O vacancy plus H close to the interface between SiO2 and a polar face of GaN, 5.8 Å into amorphous SiO2 from interface 1 (Ga face, (0001), of GaN) by HISS (remark: one site in one model; the passivant doesn't stay bonded at the defect; the defect moves or rebonds away from this site; the same calculation in HSE06 missed its lab check) → ε(+3/+1) − E_VBM, GaN 2.45 eV